Calculated properties

| crystal | system | theory | remark | result |
|---|---|---|---|---|
| neutral Ge atom interacting with a second neutral Ge atom in vacuum | head-on approach along the lowest potential curve found, at the stated c.m. energy | scalar-relativistic Hartree-Fock | not checked against measurements | classical turning point at 1000 eV 0.582 Å; classical turning point at 3000 eV 0.4048 Å |
| an isolated pair of neutral W atoms | lowest electronic state found, head-on collision, by centre-of-mass energy | scalar-relativistic PBE0 | not checked against measurements | classical turning point at 300 eV 0.975 Å; classical turning point at 1000 eV 0.755 Å; classical turning point at 3000 eV 0.576 Å |
| Ga + As system (two neutral atoms in free space) | head-on approach along the lowest potential curve found, at the stated c.m. energy | scalar-relativistic ωB97M-V | not checked against measurements | classical turning point at 1 eV 1.803 Å; classical turning point at 3 eV 1.689 Å; classical turning point at 10 eV 1.490 Å; classical turning point at 30 eV 1.265 Å; classical turning point at 100 eV 1.007 Å; classical turning point at 300 eV 0.799 Å |
| neutral Re atom interacting with a second neutral Re atom in vacuum | head-on approach along the lowest potential curve found, at the stated c.m. energy | scalar-relativistic r²SCAN | not checked against measurements | classical turning point at 300 eV 0.984 Å; classical turning point at 1000 eV 0.761 Å; classical turning point at 3000 eV 0.580 Å |
| P + Mo system (two neutral atoms in free space) | head-on approach along the lowest potential curve found, at the stated c.m. energy | scalar-relativistic Hartree-Fock | not checked against measurements | classical turning point at 1000 eV 0.530 Å; classical turning point at 3000 eV 0.3586 Å |
| Mn + Ag system (two neutral atoms in free space) | head-on approach along the lowest potential curve found, at the stated c.m. energy | scalar-relativistic MP2 | not checked against measurements | classical turning point at 1 eV 1.962 Å; classical turning point at 3 eV 1.826 Å; classical turning point at 10 eV 1.599 Å; classical turning point at 30 eV 1.345 Å; classical turning point at 100 eV 1.053 Å; classical turning point at 300 eV 0.819 Å |
| B + Ta system (two neutral atoms in free space) | head-on approach along the lowest potential curve found, at the stated c.m. energy | scalar-relativistic MP2 | not checked against measurements | classical turning point at 1000 eV 0.4133 Å; classical turning point at 3000 eV 0.2695 Å |
| In + Os system (two neutral atoms in free space) | head-on approach along the lowest potential curve found, at the stated c.m. energy | scalar-relativistic ωB97M-V | not checked against measurements; lacks spin-orbit coupling, which matters here | classical turning point at 1 eV 2.064 Å; classical turning point at 3 eV 1.957 Å; classical turning point at 10 eV 1.766 Å; classical turning point at 30 eV 1.526 Å; classical turning point at 100 eV 1.241 Å |
| Na + Zn system (two neutral atoms in free space) | head-on approach along the lowest potential curve found, at the stated c.m. energy | scalar-relativistic CCSD(T) | not checked against measurements | classical turning point at 1 eV 2.197 Å; classical turning point at 3 eV 1.836 Å; classical turning point at 10 eV 1.430 Å; classical turning point at 30 eV 1.132 Å; classical turning point at 100 eV 0.873 Å; classical turning point at 300 eV 0.647 Å |
| Ni + Rh system (two neutral atoms in free space) | head-on approach along the lowest potential curve found, at the stated c.m. energy | scalar-relativistic r²SCAN | not checked against measurements | classical turning point at 1000 eV 0.605 Å; classical turning point at 3000 eV 0.4322 Å |
| Be + In system (two neutral atoms in free space) | head-on approach along the lowest potential curve found, at the stated c.m. energy | scalar-relativistic MP2 | not checked against measurements | classical turning point at 1 eV 1.966 Å; classical turning point at 3 eV 1.682 Å; classical turning point at 10 eV 1.367 Å; classical turning point at 30 eV 1.074 Å; classical turning point at 100 eV 0.796 Å; classical turning point at 300 eV 0.577 Å |
| an isolated pair of neutral Na and Cr atoms | lowest electronic state found, head-on collision, by centre-of-mass energy | scalar-relativistic CCSD(T) | not checked against measurements; less sure, as one determinant describes the pair poorly | classical turning point at 1 eV 1.941 Å |
| Na + Ir system (two neutral atoms in free space) | head-on approach along the lowest potential curve found, at the stated c.m. energy | scalar-relativistic CCSD(T) | not checked against measurements | classical turning point at 300 eV 0.758 Å; classical turning point at 1000 eV 0.536 Å |
| C + In system (two neutral atoms in free space) | head-on approach along the lowest potential curve found, at the stated c.m. energy | scalar-relativistic r²SCAN | not checked against measurements | classical turning point at 1000 eV 0.4215 Å; classical turning point at 3000 eV 0.2694 Å |
| Ba + Ir system (two neutral atoms in free space) | head-on approach along the lowest potential curve found, at the stated c.m. energy | scalar-relativistic MP2 | not checked against measurements; lacks spin-orbit coupling, which matters here | classical turning point at 30 eV 1.487 Å; classical turning point at 100 eV 1.253 Å |
| Sb + Hf system (two neutral atoms in free space) | head-on approach along the lowest potential curve found, at the stated c.m. energy | scalar-relativistic ωB97M-V | not checked against measurements; lacks spin-orbit coupling, which matters here | classical turning point at 1 eV 2.050 Å; classical turning point at 3 eV 1.963 Å; classical turning point at 10 eV 1.785 Å; classical turning point at 30 eV 1.545 Å; classical turning point at 100 eV 1.249 Å |